Computed values

| crystal | space group | system | method | remark | result |
|---|---|---|---|---|---|
| Ba3Zr2Te7 | I4/mmm | - | PET-MAD-S 1.6 (machine-learned potential) | without LO-TO splitting | highest-frequency Γ mode without LO–TO splitting 181 cm⁻¹ |
| CoPt2Ni2Si4 | P3m1 | uniaxially strained by -0.5% along [0001] | GGA-PBEsol | - | average DOS within approximately ±0.2 eV of the Fermi level 0.481 states/eV per atom; strain energy 0.236 meV/atom; uniaxial stress σ (positive in tension) -0.855 GPa |
| KNa2AgO2 | I4mm | - | GGA-PBE | - | lowest zone-center optical phonon frequency (negative if imaginary) 72.82 cm⁻¹ |
| Ge2SiN4 | Cc | - | GGA-PBEsol | - | volume per atom 10.8 Å^3/atom |
| TlGaBi2 | P4/mmm | (001) in-plane biaxial strain of +2% | GGA-PBE | doubtful | average DOS within approximately ±0.2 eV of the Fermi level 0.433 states/eV per atom; average Fermi velocity 6.119 10⁵ m/s |
| PtNiSi | I-4m2 | - | MACE-MPA-0 (machine-learned potential) | - | longitudinal sound speed in the polycrystalline material 4.671 km s⁻¹; vt (polycrystal) 2.144 km s⁻¹; Debye temperature from elastic wave velocities 297.6 K |
| MoReSe4 | - | 2D form | PW91 | - | vacuum work function 4.35 eV |
| MgHf2O5 | Cmcm | (010) in-plane biaxial strain of -1% | GGA-PBEsol | doubtful | harmonic mean of the directional hole effective masses 0.979 mₑ |